Compound & Space group & Theory & Remark & Result \\
\hline
InAl3AsSb3 & R3m & r2SCAN & doubtful: the gap is so narrow that the bands may be inverted & hole mass (harmonic mean over directions) 0.156 m_e \\
Zr3PtS3Se5 & P3m1 & vdW-DF2 & doubtful: the gap is so narrow that the bands may be inverted & hole mass (harmonic mean over directions) 0.303 m_e \\
AlB2N2P & I-4m2 & TASK & - & hole mass (harmonic mean over directions) 0.365 m_e \\
Mo3WN8 & P-6m2 & r²SCAN+rVV10+SOC & - & hole mass (harmonic mean over directions) 0.403 m_e; energy of mixing from MoN2 and WN2 in the P-6m2 structure -1.271 meV/atom \\
SnMg₂SiP₄ & I4̄ & PBEsol & - & hole mass (harmonic mean over directions) 0.426 m_e; shear modulus (Hill average) 29.03 GPa; Young's modulus (Hill average) 76.22 GPa; highest zone-centre vibration of the computed cell 461.1 cm⁻¹; energy of mixing from MgSiP2 and MgSnP2 in the I-42d structure 3.757 meV/atom; Poisson's ratio (Hill average) 0.313 \\
IrSrCsH₆ & F4̄3m & r²SCAN+SOC & doubtful & hole mass (harmonic mean over directions) 8.303 m_e \\
HgZn₂AsI₃ & Pm & BEEF-vdW & - & hole mass (harmonic mean over directions) 0.293 m_e \\
Ag₂SrS₂ & I4₁/amd & PBEsol & - & hole mass (harmonic mean over directions) 0.405 m_e; shear modulus (Hill average) 17.35 GPa; Young's modulus (Hill average) 46.04 GPa; elastic constant C11 70.37 GPa; elastic constant C12 14.77 GPa \\
PbB₂HfSe₆ & R3̄ & r2SCAN & doubtful & hole mass (harmonic mean over directions) 0.544 m_e \\
NiSrSO₆ & P312 & HISS+SOC & doubtful & hole mass (harmonic mean over directions) 2.919 m_e \\
CdZnSn2Sb4 & I-4 & HSE06 & doubtful: the gap is so narrow that the bands may be inverted & hole mass (harmonic mean over directions) 0.048 m_e \\
Be₄HgS₅ & I4̄m2 & PBEsol & doubtful & hole mass (harmonic mean over directions) 0.610 m_e \\